First-principles data

Task: estimate the transition-state theory on HSE06-D3(BJ)//r2SCAN+rVV10 result for the reaction O-H* + Hf(MeCp)2Me2 → O-Hf(MeCp)Me2* + MeCpH (Hf(MeCp)2Me2 = dimethylbis(methylcyclopentadienyl)hafnium) at a full inhibitor layer of acetic acid (bound by AcOH + OH* → C2H3O2* + H2O; 6.7 per nm²), less one molecule per cell, on amorphous HfO2 with 6.7 OH per nm² (1.19 nm² cell, gas at 10 Pa) (remark: not checked against measurements; a higher saddle may lie on the way; a surface atom is drawn up, over an unknown barrier; from a constrained structure, not a true saddle; one patch of a glass that a learned potential made; the true top may be higher; with estimated vibrations).
Answer: log10(r_net / s⁻¹) per site at 150 °C, competing reactions neglected -23.0, log10(r_net / s⁻¹) per site at 250 °C, competing reactions neglected -19.1 and log10(r_net / s⁻¹) per site at 350 °C, competing reactions neglected -16.5